Simulation summary

rhombohedral Hg2CrAl3O8 (R-3m, rhombohedral) | hybrid DFT (HSE06) (remark: doubtful: it includes the strain energy of another functional's geometry) | ΔEf: -2.16 eV/atom
monoclinic Ba2Ir2Al7Tl (P2/m, monoclinic) | hybrid DFT (HSE06) | ΔEf: -0.50 eV/atom
Na2MnF6 (P-31m), spins ferromagnetic | r2SCAN+rVV10 | ΔEf: -2.93 eV/atom
monoclinic ordered LiSn1.5Ge0.5Te3 (C2/m, monoclinic) | SCAN (remark: doubtful: it includes the strain energy of another functional's geometry) | ΔEf: -0.38 eV/atom
hexagonal Au5Cd (P-62m, hexagonal) | r2SCAN+D4 (remark: doubtful: it includes the strain energy of another functional's geometry) | ΔEf: -0.10 eV/atom
tetragonal Tl2GeTe (I-42d, tetragonal) | DFT-PBEsol | ΔEf: 0.11 eV/atom
cubic Cs2AuIrCl6 (Fm-3m, cubic) | AM05 (remark: doubtful: it includes the strain energy of another functional's geometry) | ΔEf: -0.90 eV/atom
trigonal ordered Sn2CdS0.5Te2.5 (P3m1, trigonal) | MACE-MPA-0 (machine-learned potential) | ΔEf: -0.33 eV/atom
orthorhombic ordered Mg0.5Zn0.5SnTe2 (Pmm2, orthorhombic) | SCAN (remark: doubtful: it includes the strain energy of another functional's geometry) | ΔEf: -0.28 eV/atom
monoclinic HfVO4 (C2/m, monoclinic) | MS2 (remark: doubtful: it includes the strain energy of another functional's geometry) | ΔEf: -3.10 eV/atom
trigonal H2Hg2O3 (P-3m1, trigonal) | BEEF-vdW | ΔEf: -0.43 eV/atom
cubic Cs2ScAgF6 (Fm-3m, cubic) | DFT (r2SCAN) | ΔEf: -3.22 eV/atom
cubic Sr2Au6Pb (Fm-3m, cubic) | DFT (r2SCAN) | ΔEf: -0.50 eV/atom
orthorhombic Pb5Sn2Se7 (Immm, orthorhombic) | DFT-PBEsol | ΔEf: -0.51 eV/atom
monoclinic ordered Ca2IrPtAl0.5Ga0.5 (C2, monoclinic) | MACE-MPA-0 (machine-learned potential) | ΔEf: -0.81 eV/atom
tetragonal Au12In3Sn (P4/mmm, tetragonal) | r2SCAN+rVV10 | ΔEf: -0.09 eV/atom
tetragonal CsRbHgTe (P4_222, tetragonal) | hybrid DFT (HSE06) | ΔEf: -0.84 eV/atom
monoclinic ordered YTa0.5Nb0.5O4 (P2, monoclinic) | DFT-PBEsol | ΔEf: -3.31 eV/atom
Zr6CuBi2 (P-62m) | hybrid DFT (HSE06) | ΔEf: -0.38 eV/atom
tetragonal Ti5IrGa2 (I4/mmm, tetragonal) | hybrid DFT (HSE06) | ΔEf: -0.54 eV/atom
tetragonal WC (P4/nmm, tetragonal) | DFT (r2SCAN) | ΔEf: 0.24 eV/atom [lab value: WC (P-6m2): formation enthalpy -40.2 kJ/mol (298 K)]
NiTa2O6 (P42/mnm) | DFT (r2SCAN) | ΔEf: -2.72 eV/atom
monoclinic ZrSnS2Se2 (Cm, monoclinic) | rev-vdW-DF2 (remark: doubtful: it includes the strain energy of another functional's geometry) | ΔEf: -0.92 eV/atom
monoclinic PtTaF6 (C2/m, monoclinic) | BEEF-vdW (remark: doubtful: it includes the strain energy of another functional's geometry) | ΔEf: -2.33 eV/atom